Computed values

According to r2SCAN meta-GGA, Na4Ba2SrCaBi4 [C2/m] has a formation energy per atom of -0.88 eV/atom.